Simulation summary

At the PBE0-D3(BJ)//ωB97X-D3(BJ) level, gaseous Y(MeCp)3 (name: tris(methylcyclopentadienyl)yttrium) (remark: not checked against measurements) shows a vertical ionization energy of 6.72 eV and an adiabatic ionization energy of 6.66 eV. At the r2SCAN-D4//ωB97X-D3(BJ) level, gaseous Mo(MeCp)(NO) (name: (methylcyclopentadienyl)(nitrosyl)molybdenum) (remark: not checked against measurements; a ground state's spin is unsure) shows a vertical ionization energy of 6.45 eV, an adiabatic ionization energy of 6.24 eV, a vertical electron affinity of 1.08 eV and an adiabatic electron affinity of 1.28 eV.